First-principles data

| crystal | symmetry | system | functional | remark | result |
|---|---|---|---|---|---|
| amorphous InGaZnO4 with 6.9 OH per nm² | - | loss peak (mostly the bend of OH bonded to Al and In) in the infrared difference spectrum (after less before, reacting groups only, field normal to the surface, 20 cm-1 line width) of the step O-H* + O-AlCl2* → (O)2AlCl* + HCl (earlier: AlCl3 monomer binds at O-H and loses Cl as HCl), 1.2 nm² cell | r²SCAN+rVV10 | such values missed their lab check in r2SCAN+rVV10; one small patch, and a learned potential made the glass; other bonds also changed, which the equation doesn't show; the product may have lower forms | band position (harmonic approximation) 1211 cm^-1 |
| bixbyite yttrium sesquioxide | - | Al_Y-N_O pair, charge +3, C1 symmetry, local vibrational mode: the 4th highest of 6, mainly a stretch of O-Al | DFT (r2SCAN) | its lab check passed, but had no case like this | harmonic wavenumber ν̃ 690 cm^-1; localised-mode wavenumber in the harmonic approximation for ¹⁵N rather than ¹⁴N on the defect's N site 690 cm^-1; ω_harm (¹⁶O→¹⁸O, one O at 1.78 Å from defect Al) 675 cm^-1 |
| hafnium(IV) oxide (HfO2) | #29 | C_O-H_i pair, charge +1, at a 3-fold site of O, C1 symmetry, local vibrational mode: the 2nd highest of 4, a bend or wag of H across its bond to C | RPBE at r²SCAN's lattice | - | harmonic wavenumber ν̃ 1202 cm^-1 |
| Si(100)-(2×1):H with one H bonded to each Si of every dimer | - | band of the symmetric Si-O stretch of O bonded to C and Si (the higher in wavenumber of 2 such; one mode per cell) at the reacting site after the step Si-H* + SiPh(OMe)3 → Si-SiPh(OMe)2* + MeOH, supercell cross-section 1.2 nm² | r²SCAN+rVV10 | the product may have lower forms | band position (harmonic approximation) 751 cm^-1; harmonic wavenumber ν̃ of the deuterated analogue (D instead of H) 718 cm^-1 |
| low-cristobalite SiO2(101) (single-silanol coverage: 4.9 nm⁻²) | - | band of the Si-O stretch of OH bonded to Si (mixed with the bend of OH bonded to Si; motion of the slab's own bonds; the lower in wavenumber of 2 such; 3 modes per cell) at the reacting site before the step O-HfCl3* + glycol → O-HfCl2(OCH2CH2OH)* + HCl (earlier: HfCl4 binds at O-H and loses Cl as HCl), supercell cross-section 1.6 nm² | r²SCAN+rVV10 | such values missed their lab check in r2SCAN+rVV10 | intensity-weighted band centre (harmonic) 916 cm^-1 |
| monoclinic ZrO2 | P21/c | N on O's site next to Sc on Zr's site, charge +4, at a 3-fold site of O, C1 symmetry, local vibrational mode: the highest of 2 | DFT (r2SCAN) | its lab check passed, but had no case like this; the structure may be metastable in r2SCAN | harmonic wavenumber ν̃ 986 cm^-1; harmonic mode frequency ω (72-site supercell, Brillouin zone sampled at one point) 987 cm^-1; localised-mode wavenumber in the harmonic approximation for ¹⁵N rather than ¹⁴N on the defect's N site 964 cm^-1 |
| uncovered (111) face of iridium | - | band of the umbrella of CH3 bonded to Ir (one mode per cell) at the reacting site after the step Pt(MeCp)Me3 → Pt(MeCp)Me2* + Me*, supercell cross-section 1.0 nm² | r²SCAN+rVV10 | such values missed their lab check in r2SCAN+rVV10; other bonds also changed, which the equation doesn't show; the product may have lower forms | band position (harmonic approximation) 1192 cm^-1; harmonic wavenumber ν̃ of the deuterated analogue (D instead of H) 909 cm^-1 |
| uncovered (110) face of molybdenum | - | band of the symmetric C-H stretch of CH2 bonded to C and Ru (mixed with the antisymmetric C-H stretch of CH3 bonded to C; 2 modes per cell) at the reacting site after the step Ru(dmbd)(CO)3 → Ru(dmbd)(CO)2* + CO* (dmbd = 2,3-dimethylbutadiene), supercell cross-section 1.1 nm² | DFT (PBEsol) | such values missed their lab check in r2SCAN+rVV10; the product may have lower forms | intensity-weighted band centre (harmonic) 3031 cm^-1 |